First-principles data

| Formula | Symmetry | System | Theory | Remark | Defect formation energy [eV] |
|---|---|---|---|---|---|
| Cd₇HgS₈ | P3m1, #156 | neutral V_S center (site 8 of 8), 48-atom cell, from the pure elements | r²SCAN | - | 2.28 |
| TiMnIrGe | F4̄3m, #216 | neutral Ge_Ir center, 32-atom cell, from the pure elements | r²SCAN | - | 3.82 |
| In₇GaSe₆S₂ | P3m1, #156 | neutral Ga_In center (site 7 of 7), 48-atom cell, from the pure elements | PET-OMat-S+D3(BJ) (machine-learned potential) | - | -0.12 |
| InAl2N2P | Cm | neutral P interstitial, 36-atom cell, from the pure elements | GGA-PBEsol | - | 3.16 |
| Sr8Sb5Te | I-4 | neutral Sb vacancy (site 2 of 2), 28-atom cell, from the pure elements | HSE | doubtful: it includes the strain energy of another functional's geometry | 1.30 |
| InGa₃As₄ | Pm, #6 | neutral As_In center, 32-atom cell, from the pure elements | GGA-PBEsol | - | 1.49 |
| CaNi₈ | I4/mmm, #139 | neutral Nᵢ center, 27-atom cell, from the pure elements | r²SCAN+rVV10 | doubtful: it includes the strain energy of another functional's geometry | -0.30 |
| Sc₁₀As₃Se₃ | P6̄2m, #189 | neutral V_Se center, 32-atom cell, from the pure elements | MS-PBEl | doubtful: it includes the strain energy of another functional's geometry | 4.06 |
| Ca2RhIn3 | R-3m | neutral In-on-Rh antisite, 24-atom cell, from the pure elements | optB88-vdW | doubtful: it includes the strain energy of another functional's geometry | 0.73 |
| Zr5Sn3Si | P63/mcm | neutral Si-on-Sn antisite, 36-atom cell, from the pure elements | HSE | doubtful: it includes the strain energy of another functional's geometry | 0.00 |
| Pd₅Cu₂Sb | C2/m, #12 | neutral V_Pd center (next to 8 Pd and 4 Sb), 32-atom cell, from the pure elements | HSE | doubtful: it includes the strain energy of another functional's geometry | 0.73 |
| In₇AlAs₃Sb₅ | P3m1, #156 | neutral Sbᵢ center, 48-atom cell, from the pure elements | GGA-PBEsol | - | 1.92 |
| Cd₅ZnSe₃Te₃ | P3m1, #156 | neutral Se_Te center (site 1 of 3), 36-atom cell, from the pure elements | GGA-PBEsol | - | -0.47 |
| In₂AlAs₃ | P2₁, #4 | neutral V_As center (next to 1 Al and 3 In), 48-atom cell, from the pure elements | r²SCAN | - | 3.22 |
| InAl2Sb3 | Pm | neutral Sb-on-In antisite (site 2 of 2), 48-atom cell, from the pure elements | HSE | doubtful: it includes the strain energy of another functional's geometry | 1.77 |
| HfZrNbN₃ | P6̄m2, #187 | neutral V_N center (next to 3 Nb and 3 Zr), 48-atom cell, from the pure elements | PET-OMat-S (machine-learned potential) | - | 2.75 |